the aqueous conversion of [Zr(C6H5O3)(OH)3(H2O)] (distorted octahedral, singlet, ligand bound by 1 carbonyl O and 1 phenolic O) to [Zr(C6H5O3)(OH)3(H2O)2] (pentagonal bipyramidal, singlet, ligand bound by 1 carbonyl O and 1 phenolic O) (balanced by liquid water; ligand, in any protonation state: maltolate) was studied in LC-ωPBE-D3(BJ)/SMD//B3LYP-D4 with no outer waters (remark: not checked against measurements), where its standard Gibbs energy change at 25 °C equals 31.8 kJ/mol.
the aqueous conversion of [Ti(C4H5O6)(OH)2(H2O)2]⁺ (distorted octahedral, singlet, ligand bound by 1 alcohol O and 1 alcohol OH, protonated at carboxyl O ×2 and coordinated alcohol O) to [Ti(C4H4O6)(OH)(H2O)3]⁺ (octahedral, singlet, ligand bound by 1 alcohol O and 1 carboxyl O, protonated at alcohol O and carboxyl O) (balanced by liquid water; ligand, in any protonation state: L-tartrate) was studied in PBE0-D3(BJ)/SMD//B3LYP-D4 with no outer waters (remark: not checked against measurements), where its standard Gibbs energy change at 25 °C equals -3.3 kJ/mol.
the aqueous conversion of [Cd(C3H2O4)2(H2O)3]²⁻ (octahedral, singlet, ligand bound by 3 carboxyl O) to [Cd(C3H2O4)2(H2O)]²⁻ (square pyramidal, singlet, ligand bound by 4 carboxyl O) (balanced by liquid water; ligand, in any protonation state: malonate) was studied in PBE0-D3(BJ)/SMD//B3LYP-D4 with no outer waters (remark: not checked against measurements), where its standard Gibbs energy change at 25 °C equals -1.1 kJ/mol.
the aqueous conversion of [TiO(C4H6O5)(H2O)4]²⁺ (octahedral, singlet, ligand bound by 1 carboxyl O, protonated at alcohol O and carboxyl O ×2) to [Ti(C4H5O5)(OH)(H2O)4]²⁺ (octahedral, singlet, ligand bound by 1 alcohol O, protonated at carboxyl O ×2) (balanced by liquid water; ligand, in any protonation state: L-malate) was studied in ωB97M-V/SMD//B3LYP-D4 with 12 explicit outer waters and a learned potential's vibrations (remark: not checked against measurements; unsure by about 10 kJ/mol), where its standard Gibbs energy change at 25 °C equals 6.0 kJ/mol.
Within PBE0-D3(BJ)/SMD//B3LYP-D4 with no outer waters, the aqueous conversion of [Hf(C5H7O2)2(H2O)4]²⁺ (square antiprismatic, singlet, ligand bound by 4 carbonyl O) to [Hf(C5H7O2)2(H2O)3]²⁺ (capped trigonal prismatic, singlet, ligand bound by 4 carbonyl O) (balanced by liquid water; ligand, in any protonation state: acetylacetonate) (remark: not checked against measurements) is found to have a standard Gibbs energy change at 25 °C of -2.4 kJ/mol.
the aqueous conversion of [Sn(NH2OH)(OH)(H2O)2]⁺ (distorted seesaw, singlet, ligand bound by 1 O on N, protonated at amine N) to [Sn(NH2OH)(OH)(H2O)2]⁺ (seesaw, singlet, ligand bound by 1 amine N, protonated at O on N) (ligand, in any protonation state: hydroxylamine) was studied in r2SCAN-D4/SMD//B3LYP-D4 with no outer waters (remark: not checked against measurements), where its standard Gibbs energy change at 25 °C equals 3.1 kJ/mol.
Within PBE0-D3(BJ)/SMD//B3LYP-D4 with no outer waters, the aqueous conversion of [WO2(C3H3O4)2(H2O)] (distorted octahedral, singlet, ligand bound by 3 carboxyl O, protonated at carboxyl O ×2) to [WO2(C3H3O4)(C3H4O4)(OH)] (octahedral, singlet, ligand bound by 3 carboxyl O, protonated at carboxyl O ×3) (balanced by liquid water; ligand, in any protonation state: malonate) (remark: not checked against measurements) is found to have a standard Gibbs energy change at 25 °C of -12.9 kJ/mol.
the aqueous conversion of [La(C3H2O4)(OH)(H2O)6] (distorted dodecahedral, singlet, ligand bound by 1 carboxyl O) to [La(C3H2O4)(OH)(H2O)5] (dodecahedral, singlet, ligand bound by 2 carboxyl O) (balanced by liquid water; ligand, in any protonation state: malonate) was studied in ωB97M-V/SMD//B3LYP-D4 with no outer waters (remark: not checked against measurements), where its standard Gibbs energy change at 25 °C equals -1.6 kJ/mol.
the aqueous conversion of [Cu(C3H4N2)3(H2O)2]²⁺ (square pyramidal, doublet, ligand bound by 3 ring N, protonated at ring N ×3) to [Cu(C3H4N2)3(H2O)]²⁺ (square planar, doublet, ligand bound by 3 ring N, protonated at ring N ×3) (balanced by liquid water; ligand, in any protonation state: imidazole) was studied in r2SCAN-D4/SMD//B3LYP-D4 with no outer waters (remark: not checked against measurements), where its standard Gibbs energy change at 25 °C equals 12.4 kJ/mol.
Within PBE0-D3(BJ)/SMD//B3LYP-D4 with no outer waters, the aqueous conversion of [Hf(C4H6NO4)(OH)3(H2O)2] (distorted octahedral, singlet, ligand bound by 1 carboxyl O, protonated at amine N) to [Hf(C4H5NO4)(OH)2(H2O)] (octahedral, singlet, ligand bound by 1 amine N and 2 carboxyl O) (balanced by liquid water; ligand, in any protonation state: L-aspartate) (remark: not checked against measurements) is found to have a standard Gibbs energy change at 25 °C of -7.6 kJ/mol.
Within r2SCAN-D4/SMD//B3LYP-D4 with no outer waters, the aqueous conversion of [Ru(C10H12N2O8)(OH)]²⁻ (octahedral, doublet, ligand bound by 2 amine N and 3 carboxyl O) to [Ru(C10H12N2O8)(OH)(H2O)]²⁻ (octahedral, doublet, ligand bound by 2 amine N and 2 carboxyl O) (balanced by liquid water; ligand, in any protonation state: ethylenediaminetetraacetate) (remark: not checked against measurements) is found to have a standard Gibbs energy change at 25 °C of 14.4 kJ/mol.
Within ωB97M-V/SMD//B3LYP-D4 with no outer waters, the aqueous conversion of [Sn(C2H3O2)(OH)(H2O)] (distorted trigonal pyramidal, singlet, ligand bound by 1 carboxyl O) to [Sn(C2H3O2)(OH)(H2O)] (seesaw, singlet, ligand bound by 2 carboxyl O) (ligand, in any protonation state: acetate) (remark: not checked against measurements) is found to have a standard Gibbs energy change at 25 °C of -2.3 kJ/mol.